Calculations on copper aluminate spinel with r2SCAN+D3(BJ) yield a D(E) averaged from about 0.4 eV below to about 0.4 eV above EF of 0.422 states/eV per atom, a spin polarisation in the vicinity of the Fermi level of -96.64 % and a maximum local spin moment of 0.667 Bohr magnetons.
Calculations on VTaNb2O8 (#35) with DFT (PBE) (remark: not the ground state) yield a D(E) averaged from about 0.4 eV below to about 0.4 eV above EF of 0.463 states/eV per atom, a spin polarisation in the vicinity of the Fermi level of 29.78 % and a maximum local spin moment of 1.946 Bohr magnetons.
With PBE+D3(BJ), we obtain for Cu2SSe (P3m1) (-2% biaxial strain in the (100) plane) a D(E) averaged from about 0.4 eV below to about 0.4 eV above EF of 0.343 states/eV per atom.
With DFT (r2SCAN), we obtain for PbSiCSn (#156) a D(E) averaged from about 0.4 eV below to about 0.4 eV above EF of 0.305 states/eV per atom.
Calculations on WMo5N6 (C2/m) with optB88-vdW yield a D(E) averaged from about 0.4 eV below to about 0.4 eV above EF of 0.484 states/eV per atom.
With DFT (PBEsol), we obtain for RuPtCu2Al8 (C2) (+0.5% biaxial strain in the (001) plane) a D(E) averaged from about 0.4 eV below to about 0.4 eV above EF of 0.452 states/eV per atom.
With DFT (PBEsol), we obtain for Fe4Ba2P3Br3 (#38) a D(E) averaged from about 0.4 eV below to about 0.4 eV above EF of 0.654 states/eV per atom, a spin polarisation in the vicinity of the Fermi level of -28.71 % and a maximum local spin moment of 2.414 Bohr magnetons.
With AM05, we obtain for Mg2Y Laves phase a D(E) averaged from about 0.4 eV below to about 0.4 eV above EF of 1.121 states/eV per atom.
Calculations on W3NbS7Se (#156) with optB88-vdW yield a D(E) averaged from about 0.4 eV below to about 0.4 eV above EF of 0.204 states/eV per atom.
With DFT (PBEsol), we obtain for Bi3Ba4 (#220) (-1.5% (111) biaxial strain) (remark: doubtful) a D(E) averaged from about 0.4 eV below to about 0.4 eV above EF of 0.609 states/eV per atom.
With DFT (PBEsol), we obtain for pyrite-type iridium oxide ((111) biaxial strain, ε∥ = +2%, ε⊥ = 0) (remark: doubtful) a D(E) averaged from about 0.4 eV below to about 0.4 eV above EF of 0.628 states/eV per atom.
With MS2, we obtain for FeB-type hafnium monosilicide a D(E) averaged from about 0.4 eV below to about 0.4 eV above EF of 0.258 states/eV per atom.
In the lab, SrFeO3 (cubic perovskite, Pm-3m) shows an ordered moment of 2.7 μB (for Fe, spiral order, near-stoichiometric oxygen). With DFT (PBE), we obtain for cubic perovskite strontium ferrate(IV) (#221) (spins antiparallel between neighbouring (001) planes) a D(E) averaged from about 0.4 eV below to about 0.4 eV above EF of 0.281 states/eV per atom, a maximum local spin moment of 2.881 Bohr magnetons and a relative energy vs. the run started from ferromagnetic order of 70.45 meV per Fe atom.
With revPBE+SOC, we obtain for klockmannite CuSe (P63/mmc) (at 3 GPa) a D(E) averaged from about 0.4 eV below to about 0.4 eV above EF of 0.317 states/eV per atom.
With DFT (LDA), we obtain for IrPtCo2Cu2 (P3m1) (+1.5% uniaxial strain along [0001]) a D(E) averaged from about 0.4 eV below to about 0.4 eV above EF of 1.046 states/eV per atom, a spin polarisation in the vicinity of the Fermi level of -42.66 % and a maximum local spin moment of 1.696 Bohr magnetons.
With TPSS, we obtain for Pt2VSi3 (#26) a D(E) averaged from about 0.4 eV below to about 0.4 eV above EF of 0.348 states/eV per atom.
With DFT (PBEsol), we obtain for Co6MgGe6 (#191) (+0.5% (10-10) biaxial strain) a D(E) averaged from about 0.4 eV below to about 0.4 eV above EF of 0.580 states/eV per atom, an energy difference ΔE with respect to the unstrained lattice of 0.806 meV per atom and a half-trace of the in-plane stress tensor (compression negative) of 1.944 GPa.
Calculations on MnGa4 (Im-3m) with MS2 (remark: doubtful) yield a D(E) averaged from about 0.4 eV below to about 0.4 eV above EF of 0.244 states/eV per atom.
Calculations on Cu2AsBr (#156) with PBE+D3(BJ) yield a D(E) averaged from about 0.4 eV below to about 0.4 eV above EF of 0.413 states/eV per atom.
Calculations on CrMnPGe (Cm) (-3% uniaxial strain along [100], other dimensions held) with DFT (PBEsol) (remark: doubtful) yield a D(E) averaged from about 0.4 eV below to about 0.4 eV above EF of 0.747 states/eV per atom, a maximum local spin moment of 1.333 Bohr magnetons, an energy difference ΔE with respect to the unstrained lattice of 8.988 meV per atom and a tension-positive uniaxial stress of -7.749 GPa.
With DFT (PBE), we obtain for ordered MoSi0.5Ge1.5 (#6) (at p = 10 GPa) a D(E) averaged from about 0.4 eV below to about 0.4 eV above EF of 0.128 states/eV per atom.
Calculations on ordered Zr0.5Ti0.5Mo2N3 (#164) ((0001) biaxial strain, ε∥ = +2.25%, ε⊥ = 0) with DFT (PBEsol) yield a D(E) averaged from about 0.4 eV below to about 0.4 eV above EF of 0.401 states/eV per atom, an energy difference ΔE with respect to the unstrained lattice of 21.97 meV per atom and a half-trace of the in-plane stress tensor (compression negative) of 14.95 GPa.
With r2SCAN+rVV10, we obtain for RuTi2Sr3O9 (#123) a D(E) averaged from about 0.4 eV below to about 0.4 eV above EF of 0.104 states/eV per atom, a spin polarisation in the vicinity of the Fermi level of -52.70 % and a maximum local spin moment of 1.446 Bohr magnetons.
Calculations on PdPtSi (#129) with DFT (PBE) yield a D(E) averaged from about 0.4 eV below to about 0.4 eV above EF of 0.327 states/eV per atom and a total energy with respect to the F-43m-ordered phase of 6.206 meV per atom.